| Formula | Space group | Method | Remark | E_f [eV per atom] |
|---|---|---|---|---|
| Au-Ni-Sn compound AuNiSn4 | #119 | BEEF-vdW | - | 0.04 |
| Pt7Ag | Fm-3m | DFT-LDA | doubtful: it includes the strain energy of another functional's geometry | 0.03 |
| Sr2ScNbO6 | Fm-3m | DFT-LDA | - | -3.51 |
| IrSn | P21/c | RPA@r2SCAN | doubtful: it includes the strain energy of another functional's geometry | -0.16 |
| Zr-Au-Sn compound ZrAuSn | #187 | r²SCAN | - | -0.47 |
| Cr-Ir-Sn compound CrIr2Sn | #225 | RPA@PBEsol | doubtful: it includes the strain energy of another functional's geometry | -0.09 |
| palladium lithium antimonide Pd5Li2Sb | #139 | HSE | doubtful: it includes the strain energy of another functional's geometry | -0.55 |
| CaY2GaO | P4/mmm | GGA-PBEsol | - | -1.48 |
| Co-Al compound CoAl2 | #225 | SCAN | - | -0.26 |
| platinum niobium germanide Pt2NbGe2 | #139 | GGA-PBEsol | - | -0.13 |
| In2B3N3P2 | I-4m2 | r²SCAN | - | -0.04 |
| strontium tungsten nitride Sr3W2N6 | #139 | PET-MAD-S 1.6 (machine-learned potential) | - | -1.11 |
| PbZn5Se2Te4 | #156 | PET-OMat-S (machine-learned potential) | - | -0.47 |
| Ti-Mo compound Ti3Mo5 | #65 | MACE-MPA-0 (machine-learned potential) | - | -0.10 |
| Pb5SSe3Te | #160 | GGA-PBEsol | - | -0.50 |
| Al-Mo compound AlMo | #12 | GGA-PBEsol | - | -0.13 |